Computed values

When Ba2CuSe3 (space group Immm) is calculated with optB88-vdW, the lowest zone-centre optic mode frequency (negative when imaginary) is 50.19 cm⁻¹.

When ordered Sn1.5Si1.5Pb (space group Amm2) (under an applied pressure of 2 GPa) is calculated with r²SCAN, the distance from tin to the furthest atom in its first coordination sphere is 2.876 Å and the (V − V0)/V0 is -3.744 %.

When ordered Nb4Mo0.5W0.5 (space group P-1) is calculated with HSE, the computed electronic band gap is 0.00 eV.

When Cs2NaLiSe2 (space group P-4m2) is calculated with GGA-PBEsol (remark: doubtful), the directionally averaged lattice thermal conductivity κL at 300 K is 0.678 W m-1 K-1, the lattice thermal conductivity perpendicular to the c axis at 300 K is 0.743 W m-1 K-1, the lattice contribution to the c-axis thermal conductivity at 300 K is 0.546 W m-1 K-1 and the lattice thermal conductivity (κxx + κyy + κzz)/3 at 300 K with one isotope per element is 0.679 W m-1 K-1.